formula & case & theory & remark & base-10 logarithm of the uptake rate on Ru(0001) relative to HfO2 at 150 °C & base-10 logarithm of the uptake rate on Ru(0001) relative to HfO2 at 250 °C \\
\hline
pristine Ru(0001) compared to a-HfO2 with a surface OH density of 6.7 per nm² & initial uptake of HfCl4 after the inhibitor butylphosphonic acid (100 Pa; a full layer wherever it stays), partial pressure of the precursor: 10 Pa & transition-state theory on optB88-vdW//r²SCAN+rVV10 (no better than guessing on published processes) & r2SCAN+rVV10 missed its lab check on sticking probabilities; first steps on ideal surfaces, not a film's selectivity; one patch of a glass that a learned potential made; this approach missed its lab check on selectivity; uptake on HfO2 may be too high; uptake on Ru(0001) is rough & -18.9 & -15.7 \\